First-principles data

wurtzite cadmium monosulfide, point defect Li_Cd / DD-RSH-CAM / E(1+/1-) - E_VBM: 0.77 eV / E_CBM - E(1+/1-): 2.05 eV
Sr2Zr3O8 [C2/m], Sr on Zr's site, site 4h at 0 0.26 0.5, in the growth that favours it most / r2SCAN with HSE06 band edges / formation energy (charge +3, Fermi level at VBM): 2.68 eV / formation energy (charge +2, Fermi level at VBM): 3.15 eV / formation energy (charge +1, Fermi level at VBM): 4.09 eV / formation energy (charge 0, Fermi level at VBM): 5.07 eV / formation energy (charge -1, Fermi level at VBM): 5.39 eV / formation energy (charge -2, Fermi level at VBM): 7.05 eV
Zn2Ge3O8 [C2/m], (110) slab, terminated by O over O and Zn, from the bulk band edges / HSE06 / CBM depth below vacuum: 4.46 eV
ordered Mg0.5Cd0.5Te [R3m], point defect Cd_Mg, in the growth regime where the defect forms most readily / r2SCAN+rVV10 with HSE06 band edges / formation energy for E_F in the middle of the band gap: -0.01 eV
Bi2(SO4)(TeO3)2 [C2/c], interstitial H / r2SCAN with HSE06 band edges / E(1+/1-) - E_VBM: 3.32 eV / E_CBM - E(1+/1-): 1.62 eV
BiCuO2 [C2/m], (010) surface, ending in BiCuO2 over BiCuO2, from the bulk band edges / HSE06 / CBM depth below vacuum: 3.30 eV
BeCdSn2As4 [I-4], Al on Sn's site, site 2d at 0 0.5 0.75 / HSE06 / E(0/1-) - E_VBM: 0.02 eV / E_CBM - E(0/1-): 0.81 eV
Ge0.257Sr0.743Te [Fm-3m], random alloy / r2SCAN+rVV10 / formation energy per atom: -1.46 eV atom⁻¹